First-principles data

AM05 predicts that NaLiNb$_{2}$O$_{6}$ (R3, rhombohedral) (remark: doubtful: it includes the strain energy of another functional's geometry) has a LiNbO$_{3}$–NaNbO$_{3}$ mixing energy (R$\bar{3}$ endmembers as reference) of 9.159 meV/atom.